formula; space group; case; theory; remark; result
gas-phase reaction Hf(CH3O)3Cp + cyclo[OSiH2OSiH2] → Hf(OSiH2OSiH2(cyclo[CHCHCHCHCH]))(CH3O)3; -; "second reactant: a molecular model of a siloxane ring of two Si; surface modeled: silica"; PW6B95-D3(BJ)//ωB97X-D3(BJ); not checked against measurements; reaction enthalpy at 298 K -71.9 kJ/mol
monoclinic Zr7P4 (zirconium phosphide); C2/m; r2SCAN-relaxed structure, b < c < a; LAK + Boltzmann transport with a constant relaxation time; "the same calculation in r2SCAN missed its lab check on Hall coefficients for a constant mean free path; the mean Hall coefficient's sign depends on the scattering that is assumed; so anisotropic that a polycrystal's value can lie far from the mean"; ordinary weak-field Hall coefficient at 295 K (negative if electron-like) (averaged over directions) 4.42 ×10⁻¹⁰ m³/C
2H-moly disulfide; -; Hf incorporated on the Mo sublattice; r2SCAN+rVV10 with HSE06 band edges; such peaks were too low in GaN; emission peak if radiative (hole capture at charge -2) 0.78 eV
bare (001) surface of C54-TiSi2; -; "surface Si atom (bonded to 2 Si and 3 Ti, and to F of the adsorbate; level with the adsorbate-free surface's top heavy atom; one of 2 alike) beside reacted octafluorocyclobutane (split into F (on Ti), C4F5 (on Ti) and 2 × F (on Si and Ti)), adsorption density 0.64 nm⁻²"; PBEsol ΔSCF on r2SCAN+rVV10 geometries; "its lab check passed, but had no case like this; the thin slab distorts; the surface is metastable, as it has a lower form; other products may be lower"; "core-level Si 2p3/2 binding energy (from the Fermi level, calibrated to one measured line) 100.13 eV; core-level Si 2p3/2 binding-energy shift (relative to the substrate's own line) 0.97 eV"
tetragonal magnesium difluoride; P4_2/mnm; cleavage fracture on (100) planes, rutile structure, cleaved between atomic layers 0.49 Å apart, both surfaces F-terminated; r²SCAN; on a k-mesh that may miss the band edges; "theoretical band gap (at a rigid opening of 1.05 Å) 7.17 eV; theoretical band gap (at a rigid opening of 1.4 Å) 6.94 eV; theoretical band gap (at a rigid opening of 1.9 Å) 6.72 eV; theoretical band gap (at a rigid opening of 2.6 Å) 6.65 eV; theoretical band gap (at a rigid opening of 3.6 Å) 6.74 eV"
amorphous SiO2 surface bearing 4.1 OH groups per nm²; -; "MoCl5 adsorbed on a full inhibitor layer of HCOOH (bound by HCOOH + OH* → CHO2* + H2O; 4.1 per nm²), less one molecule per cell,, in-plane cell area 1.45 nm²"; r2SCAN+rVV10; "not checked against measurements; one patch of a glass that a learned potential made; the slab has a lower form"; molecular adsorption energy (negative if bound) -0.98 eV
gallium mononitride; -; Si incorporated on the Ga sublattice paired with a vacant N site, spin magnetic moments of 1 and 0 μB in charge states +3 and +2, respectively, metastable in charge state +2; HSE; "one charge is never the lowest (negative U); the pair isn't bound at some charges; such values missed their lab check"; emission width at 0 K (electron capture at charge +3) 0.42 eV
gaseous HfCpH2⁻; -; singlet, anion of: (cyclopentadienyl)dihydridohafnium; r2SCAN-D4//ωB97X-D3(BJ); a ground state's spin is unsure; electronic energy of the triplet relative to the singlet -0.13 eV